* rhodium interstitial in amorphous Al$_2$SiO$_5$, in charge state 0, mean value across supercells: PBEsol on r2SCAN geometries (remark: not checked against measurements; a learned potential made the glass) overall barrier to travel 10 Å from the most stable position 1.65 eV
* titanium interstitial in amorphous Al$_3$O$_3$N, in charge state +3, mean value across supercells: DFT (r2SCAN) (remark: not checked against measurements; a learned potential made the glass; a lower path may be missing; the glass settles at the lowest site, which raises the barrier) overall barrier to travel 10 Å from the most stable position 3.33 eV
* an extra Al atom in amorphous GeS2, charge 0, mean over cells: DD-PBE0 on r2SCAN geometries (remark: not checked against measurements; a learned potential made the glass; charge or spin leaves the guest in some cells; the guest binds to a flaw of the glass in some cells; a lower path may be missing) overall barrier to travel 10 Å from the most stable position 3.09 eV
* an extra W atom in amorphous SiO2 of ordinary density, built by bond switching, charge +1, mean over cells: DD-PBE0 on r2SCAN geometries (remark: not checked against measurements; the glass is a bond-switching model; a lower path may be missing; an electronic state is unsure) overall barrier to travel 10 Å from the most stable position 2.35 eV
* rhodium interstitial in amorphous GeSe, in charge state +1, mean value across supercells: PBEsol on r2SCAN geometries (remark: not checked against measurements; a learned potential made the glass; a saddle is unconfirmed; charge or spin leaves the guest in some cells) overall barrier to travel 10 Å from the most stable position 2.00 eV
* iridium interstitial in amorphous ZnSnO$_3$, in charge state +3, mean value across supercells: HSE06 on r2SCAN geometries (remark: not checked against measurements; a learned potential made the glass; a saddle is unconfirmed) overall barrier to travel 10 Å from the most stable position 4.19 eV
* molybdenum interstitial in amorphous GeS$_2$, in charge state +1, mean value across supercells: PBEsol on r2SCAN geometries (remark: not checked against measurements; a learned potential made the glass; the guest binds to a flaw of the glass in some cells; a lower path may be missing; charge or spin leaves the guest in some cells) overall barrier to travel 10 Å from the most stable position 2.56 eV
* cobalt interstitial in amorphous Na$_2$Si$_2$O$_5$, in charge state 0, mean value across supercells: r2SCAN+rVV10 on r2SCAN geometries (remark: not checked against measurements; a learned potential made the glass; an electronic state is unsure; a lower path may be missing) overall barrier to travel 10 Å from the most stable position 1.84 eV
* indium interstitial in amorphous Al$_2$O$_3$, in charge state +1, mean value across supercells: r2SCAN+rVV10 on r2SCAN geometries (remark: not checked against measurements; a learned potential made the glass; a lower path may be missing) overall barrier to travel 10 Å from the most stable position 3.70 eV
* germanium interstitial in amorphous TiO$_2$, in charge state +4, mean value across supercells: DFT (r2SCAN) (remark: not checked against measurements; a learned potential made the glass; a lower path may be missing) overall barrier to travel 10 Å from the most stable position 2.88 eV
* interstitial Mn impurity in carbon-doped silicon oxide (SiCOH) with 2 CH3 per 3 Si, in charge state 0, mean value across supercells: DD-PBE0 on r2SCAN geometries (remark: not checked against measurements; the glass is a bond-switching model) overall barrier to travel 10 Å from the most stable position 2.76 eV
* an extra Ni atom in amorphous AlN, charge 0, mean over cells: PBEsol on r2SCAN geometries (remark: not checked against measurements; a learned potential made the glass; a lower path may be missing) overall barrier to travel 10 Å from the most stable position 2.65 eV